Simulation summary

We ran harmonic transition-state theory on optB88-vdW//rev-vdW-DF2 on the surface reaction MoOCl₄(ads) + B(ads) → MoOCl₃(ads) + BCl(ads) on Mo(110) bearing 23.2 preadsorbed B per nm² (periodic surface cell of 1.12 square nanometres) (remark: the same calculation in rev-vdW-DF2 missed its lab check on clean surfaces' barriers; an adsorbed state may be short-lived; the barrier may be too high, as the path starts above the reactants' lowest state; DFT didn't follow the whole path) and found that its log10 of the forward rate constant in s⁻¹ (200 °C, per site at unit coverages) is 0.4, its log10 of the forward rate constant in s⁻¹ (300 °C, per site at unit coverages) is 2.3 and its log10 of the forward rate constant in s⁻¹ (400 °C, per site at unit coverages) is 3.7.

When transfer of the cyclo-C(CHCH₃)CHCHCHCH ligand from the Ru adatom of Ru(cyclo-C(CHCH₃)CHCHCHCH)* to the Ru(10-11) surface is calculated with harmonic transition-state theory on rev-vdW-DF2 (remark: this method missed its lab check on barriers), the log10 of the forward rate constant in s⁻¹ (200 °C) is 10.1, the log10 of the forward rate constant in s⁻¹ (300 °C) is 10.6, the log10 of the forward rate constant in s⁻¹ (400 °C) is 10.9 and the log10 of the backward rate constant in s⁻¹ (300 °C, per site at unit coverages) is 8.1.